Simulation summary

Compound  Space group  System  Method  Formation energy [eV]
BiAgCs₂F₆  Fm-3m  neutral Cs vacancy defect, supercell size: 30 atoms, reference: pure elements  DFT (r2SCAN)  4.46
TaMo₂WN₄  P-6m2  neutral N vacancy defect (next to 3 Mo and 3 Ta), supercell size: 32 atoms, reference: pure elements  DFT (r2SCAN)  3.30